## K3NaP2O7 (space group C222_1)
HSE06 hybrid DFT results
calculated band gap Eg: 6.41 eV

## zirconium disulphide (space group Fd-3m)
HSE06 hybrid DFT results
calculated band gap Eg: 1.25 eV
expt.: ZrS2 (phase not stated): band gap 1.68 eV (indirect)

## RbCdCl2F (space group P4/mmm)
HSE06 hybrid DFT results
calculated band gap Eg: 3.94 eV

## PuC10O2N2H10Cl4 (space group P-1)
HSE06 hybrid DFT results
calculated band gap Eg: 3.06 eV

## Sr2GaGe (space group P2_1/m)
r2SCAN meta-GGA results
calculated band gap Eg: 0.00 eV

## CsDyMnCl6 (space group P312)
HSE06 hybrid DFT results
remark: 4f levels left out
calculated band gap Eg: 5.48 eV

## FrAuPo2 (space group P4/mbm)
r2SCAN+rVV10 results
calculated band gap Eg: 0.78 eV

## KNaMgCl4 (space group P2_1/m)
HSE06 hybrid DFT results
calculated band gap Eg: 6.35 eV

## NiNCl2 (space group C2/m)
r2SCAN+U+rVV10 results
calculated band gap Eg: 3.18 eV

## Rb2Ag2F5 (space group P4/mmm)
HSE06 hybrid DFT results
calculated band gap Eg: 0.00 eV

## BiCu2O4 (space group Fddd)
HSE06 hybrid DFT results
calculated band gap Eg: 0.00 eV

## CeNiSn (space group Pnma)
HSE06 hybrid DFT results
calculated band gap Eg: 0.00 eV

## MgZrIrCu (space group F-43m)
r2SCAN meta-GGA results
calculated band gap Eg: 0.00 eV

## Na2NiSi4O10 (space group P-1)
HSE06 hybrid DFT results
calculated band gap Eg: 4.83 eV

## YCo2Si (space group Cmcm)
r2SCAN meta-GGA results
calculated band gap Eg: 0.00 eV

## Fe3Cr12S20 (space group P-1)
HSE06 hybrid DFT results
calculated band gap Eg: 0.37 eV